OFR2 predicts that HfZrGa₂Sn₄ (space group Cmmm) (periodic 1/1 multilayer) (remark: doubtful: it includes the strain energy of another functional's geometry) has a formation energy from the elements of -0.15 eV/atom.

r2SCAN+D3(BJ) predicts that a nanosheet of boron monoselenide (two monolayers stacked with a 180° twist, selenium over hollow sites) has an E_vac − E_VBM of 5.58 eV.

PBEsol gives zirconium digermanide (space group Cmcm) a formation energy from the elements of -0.71 eV/atom.

PBEsol+D3(BJ)-ATM gives Sr2Cu2AlGaN2 (space group P4mm) (1 + 1 superlattice) a volume per atom of 16.3 A^3/atom.

r²SCAN gives In₄HgSeTe₂ (space group P2/m) a near-Fermi-level density of states (DOS, window half-width ≈ 0.4 eV) of 0.357 states/eV per atom.

HSE06 predicts that Ca₄Pt₄ZnCd (space group Pmmn) (periodic 2/2 multilayer) has a formation energy from the elements of -0.91 eV/atom.

MACE-MPA-0 (machine-learned potential) predicts that Nb₄Co₆SiGe (space group P-3m1) (periodic 1/1 multilayer) has a formation energy from the elements of -0.39 eV/atom.

SOGGA predicts that aluminum telluride (space group I4₁md) has a volume per atom of 33.9 A^3/atom.

OFR2 predicts that Mo₂Ag₂CuAl₃ (space group P4mm) (remark: doubtful: it includes the strain energy of another functional's geometry) has a formation energy from the elements of 0.10 eV/atom.

MACE-MPA-0 (machine-learned potential) predicts that VWO₄ (space group Pmn2₁) (periodic 2/2 multilayer) (remark: doubtful: it relaxed to a cell whose proportions differ from the given one's by over 8%) has a G_Hill of 43.09 GPa, an isotropic Young's modulus in the Voigt–Reuss–Hill (VRH) scheme of 111.4 GPa, a largest normal-mode wavenumber at the simulation cell's Brillouin-zone center of 765.2 cm^-1, a Poisson's ratio (Hill) of 0.293, a longitudinal acoustic velocity (polycrystalline average) of 4.736 km s⁻¹ and an aggregate shear-wave velocity V_S of 2.564 km s⁻¹.

SG4 predicts that MgAsP (space group I2₁2₁2₁) (periodic 1/1 multilayer) (remark: doubtful) has a one-third of the trace of the high-frequency dielectric tensor of 10.85 and a mean long-wavelength refractive index of 3.293.

rev-vdW-DF2 gives Ba₂Cu₂BiAs (space group P-6m2) (periodic 1/1 multilayer) (remark: doubtful: it includes the strain energy of another functional's geometry) a formation energy from the elements of -0.67 eV/atom.

r²SCAN gives CaMgPN₃ (space group Cm) (periodic 2/2 multilayer) a volume per atom of 12.3 A^3/atom.

HISS gives Zr₃Ti₃CN₂ (space group P-31m) (periodic 2/2 multilayer) (remark: doubtful: the cells may be in different spin or electronic states, so their differences needn't come from the stated change) a magnetic moment per atom of 0.06 μB per atom.

LDA (VWN) gives NbFeCo₄ (space group F-43m) a near-Fermi-level density of states (DOS, window half-width ≈ 0.4 eV) of 1.316 states/eV per atom, a spin polarization ratio near the Fermi energy of -51.48 % and a largest local magnetic moment (spin contribution) of 2.572 μ_B.

r²SCAN predicts that ZrTiAl₆ (space group P4/nmm) (periodic 2/2 multilayer) has a formation energy from the elements of -0.48 eV/atom.

HSE03 gives ZnHgAs2P2 (space group R3m) (1 + 1 superlattice) a calculated electronic band gap of 0.00 eV.

LDA gives Ru₃Co₂Ni (space group P3m1) (remark: doubtful: it includes the strain energy of another functional's geometry) a formation energy from the elements of 0.11 eV/atom.

PBEsol predicts that TaRh (space group Pmma) has a formation energy from the elements of -0.45 eV/atom.

HSE06 gives K₄Sn₂Ge₂As₂SbP (space group Pm) (periodic 2/2 multilayer) a calculated electronic band gap of 0.63 eV.

PBEsol predicts that Ti2Ni (space group I4/mmm) has a near-Fermi-level density of states (DOS, window half-width ≈ 0.4 eV) of 0.866 states/eV per atom.

PBEsol predicts that Na2ZnFeF6 (space group C2/m) (1 + 1 superlattice) (remark: doubtful: the gap is so narrow that the bands may be crossed or inverted) has a calculated electronic band gap of 0.10 eV.

LAK predicts that TaAl₂ (space group Pnma) has a near-Fermi-level density of states (DOS, window half-width ≈ 0.4 eV) of 0.350 states/eV per atom.

HSE06 predicts that Au₄AgIn (space group Cmmm) has a near-Fermi-level density of states (DOS, window half-width ≈ 0.4 eV) of 0.240 states/eV per atom.